{"compound": "NbCo4Al", "space_group": "F-43m", "method": "DFT (LDA)", "density of states within about 0.2 eV of the Fermi level [states/eV per atom]": 1.173}
{"compound": "Co3Re", "space_group": "P6_3/mmc, hexagonal", "method": "DFT-r2SCAN", "remark": "doubtful", "density of states within about 0.2 eV of the Fermi level [states/eV per atom]": 0.823, "shear modulus (Hill average) [GPa]": 143.3, "Young's modulus (Hill average) [GPa]": 367.9, "elastic constant C11 [GPa]": 471.4, "elastic constant C12 [GPa]": 211.6, "elastic constant C13 [GPa]": 149.6}
{"compound": "Ni3Cu2", "space_group": "R-3m", "method": "TM", "net magnetic moment [μB per atom]": 0.3}
{"compound": "Fe (iron)", "space_group": "Fm-3m, cubic", "method": "CHGNet 0.3.0 (machine-learned potential)", "elastic constant C11 [GPa]": 40.30, "elastic constant C12 [GPa]": 63.30, "elastic constant C44 [GPa]": 67.34}
{"compound": "Al4GaRhSc", "space_group": "P4/mmm, tetragonal", "method": "PET-OMat-S (machine-learned potential)", "formation energy [eV per atom]": -0.6}
{"compound": "Al3Ru3TiW", "space_group": "Pmm2, orthorhombic", "method": "DFT-HSE06", "density of states within about 0.2 eV of the Fermi level [states/eV per atom]": 0.433}
{"compound": "CdCr2O6V", "space_group": "R3, rhombohedral", "system": "R3 configuration, 12% heteroatomic pairs", "method": "DFT-r2SCAN", "density [g/cm³]": 5.790, "mean distance to the nearest neighbour [Å]": 1.952, "lattice constant a [Å]": 5.132, "lattice constant c [Å]": 27.41}
{"compound": "Ba2KP2Rb", "space_group": "P-4m2, tetragonal", "method": "DD-RSH-CAM", "theoretical smallest direct gap [eV]": 2.021}
{"compound": "IrPdSi", "space_group": "P4/nmm, tetragonal", "method": "SevenNet-l3i5 (machine-learned potential)", "remark": "without LO-TO splitting", "highest zone-center phonon frequency [cm⁻¹]": 485}
{"compound": "B4V3", "space_group": "Immm, orthorhombic", "system": "at 2 GPa", "method": "r2SCAN-L", "theoretical band gap [eV]": 0.0}
{"compound": "HgLi2S3SeSi", "space_group": "Cc, monoclinic", "method": "mBJ", "remark": "doubtful", "hole mass (harmonic mean over directions) [m_e]": 0.868}
{"compound": "Al8NiTa2Ti", "space_group": "Fmmm, orthorhombic", "system": "Fmmm configuration, 100% heteroatomic pairs", "method": "DFT-PBEsol", "formation energy [eV per atom]": -0.3}